First-principles data

With r2SCAN meta-GGA, we obtain for Y2PtZn3 (space group Pmm2) a formation energy of -0.71 eV/atom.

Calculations on SrRh6SbAs3 (space group P-6m2) with r2SCAN meta-GGA yield a formation energy of -0.65 eV/atom.

With r2SCAN+rVV10, we obtain for RbBr2F (space group P4/mmm) a formation energy of -1.48 eV/atom.

With r2SCAN meta-GGA, we obtain for Cu2MnTe4 (space group Imma) a formation energy of -0.17 eV/atom.

With r2SCAN+U, we obtain for Ag3PuBr2F6 (space group C2/m) a formation energy of -2.02 eV/atom.

Calculations on Sc3VRu4 (space group R-3m) with r2SCAN meta-GGA yield a formation energy of -0.55 eV/atom.

Calculations on Ra3MnTa2O9 (space group P-3m1) with r2SCAN+U yield a formation energy of -3.17 eV/atom.

Calculations on Rb6I5Cl (space group C2/m) with r2SCAN+rVV10 yield a formation energy of -1.79 eV/atom.

With r2SCAN meta-GGA, we obtain for Ba6PdCu (space group P-31c) a formation energy of -0.16 eV/atom.

With r2SCAN+rVV10, we obtain for NOCl (space group P21/c) a formation energy of -0.07 eV/atom.

Calculations on HfZr2Ni3PdAs4 (space group Pm) with r2SCAN meta-GGA yield a formation energy of -0.84 eV/atom.

With r2SCAN meta-GGA, we obtain for Ti6IrSe2 (space group P-62m) a formation energy of -0.82 eV/atom.

Calculations on K3Tm(PO4)2 (space group P2_1/m) with r2SCAN meta-GGA yield a formation energy of -2.84 eV/atom.

Calculations on Fr2Hg3I8 (space group Cm) with r2SCAN+rVV10 yield a formation energy of -0.78 eV/atom.

Calculations on K2HfBr4Cl2 (space group C2/m) with r2SCAN+rVV10 yield a formation energy of -1.99 eV/atom.

With r2SCAN meta-GGA, we obtain for Ba2TmO3Cl (space group P4/nmm) a formation energy of -3.32 eV/atom.

Calculations on La2MgRh3Si4 (space group P-4m2) with r2SCAN meta-GGA yield a formation energy of -0.89 eV/atom.

With r2SCAN meta-GGA, we obtain for Y2PtSn2 (space group C2/m) a formation energy of -1.02 eV/atom.

With r2SCAN meta-GGA, we obtain for Y3Mg2RhIr2Zn (space group Amm2) a formation energy of -0.71 eV/atom.

Calculations on Hf2NbVGe2 (space group Immm) with r2SCAN meta-GGA yield a formation energy of -0.69 eV/atom.

Calculations on CuNi3Sn2S8 (space group Imm2) with r2SCAN meta-GGA yield a formation energy of -0.45 eV/atom.

Calculations on AgBi (space group P2_1/m) with r2SCAN+rVV10 yield a formation energy of 0.12 eV/atom.

With r2SCAN+rVV10, we obtain for TiNb2Se2S4 (space group R3m) a formation energy of -1.20 eV/atom.

Calculations on AgAl7 (space group Fmmm) with r2SCAN meta-GGA yield a formation energy of 0.03 eV/atom.